Computed values

Crystal; Symmetry; Case; Method; Electron work function [eV]
(100) tetragonal ZrAu2Al2 surface; P4/nmm; 6.1 Å film; GGA-PBEsol; 4.44
Pd7Cu4Ga; P-3m1; (10-10) surface, 3.7 Å film; GAM; 4.55